Simulation summary

We ran DFT-r2SCAN on ZrGe2Si in Cmcm, #63 and found that its bulk modulus B is 114 GPa.

When vaterite LuBO3 in C2/c, #15 is calculated with DFT-r2SCAN, the bulk modulus B is 188 GPa.